Calculated properties

[r2SCAN+rVV10] InGa4AlP6 (Pmm2), neutral P vacancy (site 1 of 6), 24-atom cell, from the pure elements: formation energy = 3.49 eV